First-principles data

formula & symmetry & case & functional & remark & energy of substitution [eV] \\
\hline
ZnGa2SiAs4 & I-42m & In substituting for Ga, 1 in 10 & r2SCAN & - & 0.30 \\
GaZr4N2S & No. 187 & Zr-site Hf (HfZr) (site 2 of 2), substitution level 1/16 & r2SCAN & - & 0.12 \\
cadmium zinc selenide (CdZn2Se3) & No. 119 & Cd-site Al (AlCd), substitution level 1/5 & r2SCAN & - & 0.84 \\
titanium cobalt germanide (TiCoGe) & No. 157 & Ge-site Pd (PdGe) (next to 3 Co and 6 Ti), substitution level 1/9 & TM & doubtful: it includes the strain energy of another functional's geometry & 1.94 \\